Calculated properties

GdTa<sub>3</sub>O<sub>9</sub> (P2<sub>1</sub>/m) was studied in DFT (r2SCAN) (remark: has imaginary modes; without LO-TO splitting), where its highest phonon wavenumber at q = 0 (without LO–TO splitting) equals 961 cm^-1.